Computed values

formula; system; theory; remark; result
a-HfO2 with 6.7 F/nm²; "reaction MoCl5 → MoCl4* + Cl* at a full inhibitor layer of (dimethylamino)trimethylsilane (bound by SiMe3(NMe2) + F* → C2H6N* + SiC3H9F; 2.5 per nm²), at a gas pressure of 10 Pa, in a 1.19 nm² simulation cell"; transition-state theory on optB88-vdW//r2SCAN+rVV10; "not checked against measurements; one patch of a glass that a learned potential made; the slab has a lower form; with estimated vibrations"; log10 of the rate constant from the adsorbed state in s⁻¹ at 400 °C 4.5
bare Cu(111); "reaction Ta(NMe2)5 → C10H29N5Ta* + H* (by C-H scission; Ta(NMe2)5 = pentakis(dimethylamido)tantalum) at a full inhibitor layer of aniline (bound by aniline → C6H6N* + ½ H2; 5.4 per nm²), less one molecule per cell,, 1.48 nm² cell, gas at 10 Pa"; transition-state theory on optB88-vdW//r2SCAN+rVV10; "not checked against measurements; from a constrained structure, not a true saddle; with estimated vibrations"; log10 of the rate constant from the adsorbed state in s⁻¹ at 250 °C -19.6
SiOCH model surface of methylated a-SiO2 (2.8 Si-CH3/nm², 1.4 OH/nm²); "reaction O-[C3H9Si]* + Cu(hfac)2 → O-Cu(hfac)* + [C3H9Si]hfac (Cu(hfac)2 = bis(hexafluoroacetylacetonato)copper) at a full inhibitor layer of (dimethylamino)trimethylsilane (bound by SiMe3(NMe2) + H* → SiC3H9* + C2H7N; 0.7 per nm²), at a gas pressure of 10 Pa, in a 1.45 nm² simulation cell"; transition-state theory on ωB97M-V//r2SCAN+rVV10; "not checked against measurements; an unconfirmed saddle; crowded by its periodic images; one patch of a glass that a learned potential made; the slab may have a lower form; with estimated vibrations"; log10 of the rate constant from the adsorbed state in s⁻¹ at 250 °C -6.3
bare W(110) surface; "reaction [C4H9S]* + AlMe2(OiPr) → Me* + [C4H9S]AlMe(OiPr) (AlMe2(OiPr) = isopropoxodimethylaluminium) at a full inhibitor layer of butanethiol (bound by BuSH → C4H9S* + ½ H2; 6.1 per nm²), at a gas pressure of 10 Pa, in a 1.48 nm² simulation cell"; transition-state theory on optB88-vdW//r2SCAN+rVV10; "not checked against measurements; an inhibitor lifts off the surface, over an unknown barrier; from a constrained structure, not a true saddle; with estimated vibrations"; log10 of the rate constant from the adsorbed state in s⁻¹ at 250 °C -22.9